| Compound | System | Method | Remark | Result |
|---|---|---|---|---|
| (0001) surface of β-Si3N4 terminated by F (6.0 nm⁻²) and NH (6.0 nm⁻²) | etch step (*N)2SiF2 + CF4(g) → (*N)SiF3 + *N(CF3) (CF4 breaking the Si-N back bond; once the site has reacted with 1 HF; the site also has a dative bond to *NH2), lateral cell size: 1.50 nm² | r2SCAN+rVV10 | charges from the smooth valence density | net atomic charge of the reacting Si in the TS from Bader analysis 3.22 e; net atomic charge of the reacting N in the TS from Bader analysis -2.06 e; net atomic charge of the reacting C in the TS from Bader analysis 2.37 e; net atomic charge of the reacting F in the TS from Bader analysis -0.77 e |
| α-cristobalite SiO2(101) with 4.9 single silanols per nm² | reaction O-SiHCl2* + N2O → O-SiCl2(OH)* + N2 (oxidant's insertion; following O-H* + SiHCl3 → O-SiHCl2* + HCl; the grafted Si is bonded to one O of the surface), 1.63 nm² cell | r2SCAN+rVV10 | charges from the smooth valence density | Bader charge Q_B (reacting Si, TS) 2.97 e; Bader charge Q_B (reacting H, TS) -0.40 e; Bader charge Q_B (reacting N, TS) 0.05 e; Bader charge Q_B (reacting O, TS) -0.60 e |